HfSSe [P3m1, trigonal], +1% equibiaxial strain in (0001) / PBE+D3(BJ) / calculated direct gap E$_g$,dir 1.601 eV